{"compound": "TaNbTe₅", "space_group": "#6", "system": "pressurized to 4 GPa", "method": "DFT (PBE)", "cell parameter a [Å]": 5.384, "lattice parameter b [Å]": 5.432, "c lattice constant [Å]": 8.332, "crystal density [g/cm³]": 6.529, "avg. NN distance r_NN [Å]": 2.672, "shortest Ta–neighbor distance in the first coordination shell [Å]": 2.611}